Calculated properties

At the SCAN0 level, C24H28N2O4 (C2/c) shows a calculated minimum direct energy gap of 3.249 eV.
According to vdW-DF3-opt2, ScSbSe3 (P21/m) has a calculated minimum direct energy gap of 0.878 eV.